NiCo2B [Pnma], +2.25% biaxial strain in the (001) plane / PBEsol / lattice constant a: 5.270 angstrom / lattice constant b: 6.675 angstrom / unit cell dimension c: 4.198 angstrom / crystal density: 8.428 g/cm3 / ⟨dNN⟩: 2.024 angstrom / smallest first-neighbour distance of nickel: 2.015 angstrom
Rh5B4 [P63/mmc] / PBEsol / lattice constant a: 3.314 angstrom / unit cell dimension c: 20.09 angstrom / crystal density: 9.697 g/cm3 / ⟨dNN⟩: 2.119 angstrom [experimental value: a = 3.306, c = 20.394 Å (hexagonal), density 9.6 g/cm³ (hexagonal, theoretical density)]
Cs6Mn2O7 [P21/c] / PBE+U / lattice constant a: 7.511 angstrom / lattice constant b: 9.827 angstrom / unit cell dimension c: 12.50 angstrom / lattice parameter β (conventional cell): 126.4 °
W2Mo2S3Se5 [P3m1], at 6 GPa / PBE+D3(BJ) / lattice constant a: 3.174 angstrom / unit cell dimension c: 23.86 angstrom / crystal density: 8.383 g/cm3 / ⟨dNN⟩: 2.448 angstrom / smallest first-neighbour distance of tungsten: 2.395 angstrom / maximum distance from W to its first-shell neighbors: 2.515 angstrom
Be [P63/mmc], +0.8% biaxial strain in the (0001) plane / PBEsol / lattice constant a: 2.277 angstrom / unit cell dimension c: 3.546 angstrom / crystal density: 1.881 g/cm3 / ⟨dNN⟩: 2.207 angstrom / smallest first-neighbour distance of beryllium: 2.207 angstrom / maximum distance from Be to its first-shell neighbors: 2.277 angstrom [experimental value: unstrained Be (hcp, P63/mmc): a = 2.285, c = 3.581 Å (291 K); unstrained Be (hex, P63/mmc): density 1.848 g/cm³]
Cd2SbVO6 [Cmc21] / PBE+U / lattice constant a: 8.968 angstrom / lattice constant b: 11.76 angstrom / unit cell dimension c: 5.314 angstrom
Cd3Se2Te [P3m1], P3m1 order with 33% unlike pairs / r²SCAN / lattice constant a: 4.441 angstrom / unit cell dimension c: 21.76 angstrom / crystal density: 5.565 g/cm3 / ⟨dNN⟩: 2.687 angstrom
W2Mo2Se3Te5 [P3m1] / rev-vdW-DF2 / lattice constant a: 3.447 angstrom / unit cell dimension c: 27.34 angstrom / crystal density: 8.465 g/cm3 / ⟨dNN⟩: 2.644 angstrom / smallest first-neighbour distance of tellurium: 2.722 angstrom / maximum distance from Te to its first-shell neighbors: 2.731 angstrom
CdMgSSe [P3m1], +0.5% uniaxial strain along [1-100] / PBE / lattice constant a: 4.223 angstrom / unit cell dimension c: 13.68 angstrom / crystal density: 3.908 g/cm3 / ⟨dNN⟩: 2.535 angstrom / smallest first-neighbour distance of cadmium: 2.570 angstrom / maximum distance from Cd to its first-shell neighbors: 2.673 angstrom
In3GaSe3S, free-standing 2D crystal / r²SCAN / lattice constant a: 3.912 angstrom / lattice constant b: 6.807 angstrom / ⟨dNN⟩: 2.543 angstrom / z_max − z_min of the atomic positions: 5.347 angstrom / smallest first-neighbour distance of indium: 2.572 angstrom / maximum distance from In to its first-shell neighbors: 2.775 angstrom
InGaAl2Sb4 [Pm], -1% uniaxial strain along [001] / PBEsol / lattice constant a: 7.631 angstrom / lattice constant b: 4.433 angstrom / unit cell dimension c: 7.571 angstrom / crystal density: 4.977 g/cm3 / ⟨dNN⟩: 2.672 angstrom / smallest first-neighbour distance of aluminum: 2.655 angstrom
ordered W0.5Mo0.5 [Cmmm], -2% biaxial strain in the (010) plane / PBE / lattice constant a: 3.107 angstrom / lattice constant b: 4.573 angstrom / unit cell dimension c: 4.402 angstrom / crystal density: 14.86 g/cm3 / ⟨dNN⟩: 2.694 angstrom / smallest first-neighbour distance of tungsten: 2.694 angstrom
Li2AuAgSn2 [P-6m2], -2% biaxial strain in the (0001) plane / LDA / lattice constant a: 4.540 angstrom / unit cell dimension c: 5.985 angstrom / crystal density: 8.644 g/cm3 / ⟨dNN⟩: 2.741 angstrom / smallest first-neighbour distance of tin: 2.621 angstrom / maximum distance from Sn to its first-shell neighbors: 3.021 angstrom
Si2CGe [I-42d] / r²SCAN / lattice constant a: 4.971 angstrom / unit cell dimension c: 9.643 angstrom / crystal density: 3.925 g/cm3 / ⟨dNN⟩: 2.049 angstrom / smallest first-neighbour distance of carbon: 1.949 angstrom / maximum distance from C to its first-shell neighbors: 1.949 angstrom
ordered In0.5Al0.5N [P3m1], -1.5% uniaxial strain along [0001] / PBEsol / lattice constant a: 3.326 angstrom / unit cell dimension c: 10.68 angstrom / crystal density: 5.513 g/cm3 / ⟨dNN⟩: 1.964 angstrom / smallest first-neighbour distance of nitrogen: 1.865 angstrom / maximum distance from N to its first-shell neighbors: 2.171 angstrom
Ba3TiO5 [I4/mcm] / LDA (remark: doubtful) / lattice constant a: 7.121 angstrom
ordered W0.75Mo0.25Se2 [Pmm2], -1.5% biaxial strain in the (010) plane / PBE+D3(BJ) / lattice constant a: 3.228 angstrom / lattice constant b: 12.83 angstrom / unit cell dimension c: 5.592 angstrom / crystal density: 9.171 g/cm3 / ⟨dNN⟩: 2.523 angstrom / smallest first-neighbour distance of selenium: 2.518 angstrom
VSi5C6 [P-4m2], at 2.5 GPa / PBEsol / lattice constant a: 3.079 angstrom / unit cell dimension c: 13.14 angstrom / crystal density: 3.511 g/cm3 / ⟨dNN⟩: 1.882 angstrom / smallest first-neighbour distance of vanadium: 1.925 angstrom / maximum distance from V to its first-shell neighbors: 1.925 angstrom
h-BN [P63/mmc], -3% biaxial strain in the (0001) plane / rev-vdW-DF2 / lattice constant a: 2.435 angstrom / unit cell dimension c: 6.511 angstrom / crystal density: 2.466 g/cm3 / ⟨dNN⟩: 1.406 angstrom / smallest first-neighbour distance of boron: 1.406 angstrom / maximum distance from B to its first-shell neighbors: 1.406 angstrom [experimental value: unstrained BN (hexagonal, P63/mmc): a = 2.5, c = 6.7 Å, density 2.25 g/cm³ (theoretical)]
WNb3Se7Te [P3m1], -0.75% biaxial strain in the (0001) plane / r²SCAN+D3(BJ) / lattice constant a: 3.415 angstrom / unit cell dimension c: 26.20 angstrom / crystal density: 7.172 g/cm3 / ⟨dNN⟩: 2.591 angstrom / smallest first-neighbour distance of niobium: 2.562 angstrom / maximum distance from Nb to its first-shell neighbors: 2.778 angstrom
NaLiGa2Se4 [C2221], +0.5% uniaxial strain along [010] / PBEsol / lattice constant a: 9.197 angstrom / lattice constant b: 9.697 angstrom / unit cell dimension c: 9.160 angstrom / crystal density: 3.945 g/cm3 / ⟨dNN⟩: 2.463 angstrom / smallest first-neighbour distance of lithium: 2.556 angstrom
Pt3Zn3Sn2 [Pmm2] / r²SCAN / lattice constant a: 4.806 angstrom / lattice constant b: 5.982 angstrom / unit cell dimension c: 4.643 angstrom / crystal density: 12.68 g/cm3 / ⟨dNN⟩: 2.650 angstrom / smallest first-neighbour distance of tin: 2.698 angstrom
Pb2Hg2S3Se [P3m1], at 3 GPa / PBEsol / lattice constant a: 4.148 angstrom / unit cell dimension c: 15.34 angstrom / crystal density: 7.196 g/cm3 / ⟨dNN⟩: 2.614 angstrom / smallest first-neighbour distance of selenium: 2.594 angstrom / maximum distance from Se to its first-shell neighbors: 2.594 angstrom
MoReS4 [R3m], at 6 GPa / r²SCAN+D3(BJ) / lattice constant a: 3.133 angstrom / unit cell dimension c: 34.41 angstrom / crystal density: 6.991 g/cm3 / ⟨dNN⟩: 2.379 angstrom / smallest first-neighbour distance of sulfur: 2.368 angstrom / maximum distance from S to its first-shell neighbors: 2.385 angstrom